Computed values

| Compound | Method | Remark | VBO (barrier for holes) [eV] |
|---|---|---|---|
| a-Zr₀.₈Al₀.₂O₁.₉–4H-SiC interface | r2SCAN with hybrid band edges | a learned potential made the glass | 2.126 |